Task: estimate the r2SCAN+rVV10 result for a surface O atom (bonded to 3 Ir, and to Zr of the adsorbate; 0.1 Å above the adsorbate-free surface's top heavy atom) beside intact adsorbed Zr(NMe2)4 on (111) surface of iridium with 25% of its fcc hollows occupied by oxygen in a 2×2 superstructure (coverage 0.98 per nm²).
Answer: length of the shortest oxygen–iridium bond 2.09 Å, longest O–Ir bond 2.11 Å and d(O–Zr_ads) 2.26 Å